{"compound": "Zr2Pb2CGe3", "space_group": "Pmm2", "method": "PBEsol", "ΔEf [eV per atom]": 0.46}